Computed values

| formula | symmetry | case | functional | result |
|---|---|---|---|---|
| rhombohedral Mn$_4$Co$_8$GeSi$_3$ | R-3m, rhombohedral | - | r2SCAN + spin-orbit coupling | magnetic anisotropy energy density 0.0075 MJ/m³; magneto-crystalline anisotropy energy E$_{MCA}$ 0.0007 meV per magnetic atom |
| monoclinic Ca$_3$MgNi | C2/m, monoclinic | - | r²SCAN | Mg-site V$_{zz}$ 0.66 ×10²¹ V/m²; quadrupole asymmetry parameter for magnesium 0.77; absolute value of eQV_zz/h at the magnesium nucleus 3.18 MHz; highest ν$_{NQR}$(Mg) 0.874 MHz; Ni-site V$_{zz}$ -0.61 ×10²¹ V/m²; quadrupole asymmetry parameter for nickel 0.55 |
| orthorhombic Cr$_2$RhIr | Cmmm, orthorhombic | 193Ir Mössbauer resonance | r²SCAN | Mössbauer quadrupole splitting of iridium -1.29 mm/s; Ir-site V$_{zz}$ -7.74 ×10²¹ V/m²; quadrupole asymmetry parameter for iridium 0.72 |
| orthorhombic Zn$_3$WN$_4$ | Pmn2$_1$, orthorhombic | W-on-Zn antisite defect, Wyckoff 4b, (x, y, z) = (0.25, 0.33, 0.5) | r2SCAN with HSE06 band edges | trap depth E$_c$ − E$_t$ (0/−) 0.97 eV; trap depth E$_c$ − E$_t$ (−/2−) 0.56 eV |
| tetragonal TaRhAuZn | P4mm, tetragonal | - | r²SCAN | Au-site V$_{zz}$ -8.57 ×10²¹ V/m²; quadrupole asymmetry parameter for gold 0.00; absolute value of eQV_zz/h at the gold nucleus 113 MHz; highest ν$_{NQR}$(Au) 56.7 MHz |
| orthorhombic Sr$_2$Ti$_2$O$_5$ | Pbam, orthorhombic | - | HSE06 | largest sphere-integrated Ti moment magnitude 0.63 μB |
| monoclinic C$_{18}$H$_{20}$N$_6$O$_{10}$ | C2, monoclinic | - | r2SCAN+rVV10 shifted to the HSE06 gap | Abbe's number 5.9 |
| Pb(111) on MgAl2O4(001) (spinel structure) | - | - | r2SCAN+rVV10 | interface spacing 3.10 Å |